Computed values

Q: What does DFT-r2SCAN give for Sc4Al3N7 (R3m)?
A: The volume is 10 Å³/atom.

Task: estimate the DFT (LDA) result for Sc4NiPd2Zn (R-3m) (remark: doubtful: it includes the strain energy of another functional's geometry).
Answer: formation energy -0.7 eV/atom

Task: estimate the DFT-r2SCAN result for Ta₃Mn₈Zn (No. 156).
Answer: net magnetic moment 0.6 μB/atom

Task: estimate the DFT-PBEsol result for PdCu₃Au₃In₅ (No. 156).
Answer: density of states within about 0.4 eV of the Fermi level 0.358 states/eV per atom

Task: estimate the DFT-HSE06 result for CaTiSiGeO7 (P1).
Answer: formation energy -2.8 eV/atom

Task: estimate the DFT-HSE06 result for LuZrBi (No. 129).
Answer: volume 26 Å³/atom

Task: estimate the BEEF-vdW result for Ir7Ni3 (C2/m) (+2.25% biaxial strain in the (001) plane, other dimensions held).
Answer: density of states within about 0.2 eV of the Fermi level 1.451 states/eV per atom, spin polarisation near the Fermi level -1.01 % and largest spin moment on one atom 0.537 μB

Task: estimate the TASK result for α-trilithium nitride (+1.2% (0001) biaxial strain).
Answer: mean electron effective mass 0.34 m_e

Q: What does DFT-r2SCAN give for lithium antimony hexafluoride (No. 225)?
A: The theoretical band gap is 5.9 eV.

Task: estimate the DFT-PBEsol result for Mn₂PbAl (No. 123).
Answer: density of states within about 0.2 eV of the Fermi level 0.596 states/eV per atom, mean Fermi velocity 3.684 10⁵ m/s, spin polarisation near the Fermi level -18.60 %, elastic constant C11 166.3 GPa, elastic constant C12 45.21 GPa and elastic constant C13 58.93 GPa

Task: estimate the DFT-r2SCAN result for Ag₂HgSiS₃Te (No. 8).
Answer: formation energy -0.3 eV/atom

Task: estimate the optB86b-vdW result for β-Cr2N (P-31m) (-0.8% uniaxial strain along [0001]).
Answer: theoretical band gap 0.0 eV
When unstrained Cr2N (P-31m) is measured, the band gap is 0 eV (metallic, no gap).

Task: estimate the CHGNet 0.3.0 (machine-learned potential) result for La3Cu2O7 (I4/mmm).
Answer: elastic constant C44 34.31 GPa, Poisson's ratio (Hill average) 0.364, longitudinal speed of sound in a polycrystal 5.495 km/s, transverse speed of sound in a polycrystal 2.541 km/s and elastic Debye temperature 364.5 K

Task: estimate the DFT-HSE06 result for Ru3Mo4 (I4/mmm).
Answer: formation energy 0.2 eV/atom

Q: What does HSE06+D3 give for ZrSnPtS₆ (No. 156) ((0001) in-plane biaxial strain of +1%, no out-of-plane cell relaxation)?
A: The mean electron effective mass is 0.62 m_e.

Task: estimate the DFT-HSE06 result for Fe₃Co₃Ni (No. 107) (+1.2% (110) biaxial strain).
Answer: theoretical band gap 0.0 eV